First-principles data

| Formula | Symmetry | System | Method | Remark | Overall reaction energy per atom removed [eV] |
|---|---|---|---|---|---|
| chlorine-terminated m-HfO2(-111) with a Cl surface density of 9.2 nm⁻² | - | reaction Hf* + 4 Cl* + H2(g) → Hf vacancy + HfHCl3(g) + HCl(g) at a top Hf atom (originally bonded to 4 O and 3 Cl), 1.31 nm² surface cell | r2SCAN+rVV10 | this method missed its lab check on which materials etch; includes the strain of a crowded layer; may include a rearrangement of the surface | 3.56 |
| fivefold-coordinated site on the α-AlF3 (01-12) surface | - | reaction Al* + 3 F* + Hhfac(g) → Al vacancy + AlF2(hfac)(g) + HF(g) at a top Al atom (originally bonded to 5 F), 1.92 nm² surface cell | ωB97M-V//r2SCAN+rVV10 | r2SCAN+rVV10 missed its lab check on which materials etch | 4.53 |
| HfF4 (bulk) | C2/c | etch reaction HfF4(s) + 4 Hacac(g) → Hf(acac)4(g) + 4 HF(g) | ωB97M-V//r2SCAN+rVV10 | only r2SCAN+rVV10 has a lab check's verdict | 2.33 |
| fluorinated α-Al2O3(0001), with 15.3 F per nm² | - | reaction Al* + 3 F* + 2 H2(g) → Al vacancy + AlH2F(g) + 2 HF(g) at a top Al atom (originally bonded to 3 O and 3 F), 1.37 nm² cell | RPBE//r2SCAN+rVV10 | r2SCAN+rVV10 missed its lab check on which materials etch | 5.54 |